Computed values

RPBE-D3//r²SCAN+rVV10 run on aniline adsorbed on amorphous SiO2 with 4.1 Si-CH3 per nm², coverage 0.69 per nm², intact (remark: not checked against measurements; one small patch, and a learned potential made the glass) finished: adsorption energy (negative if bound) = -0.78 eV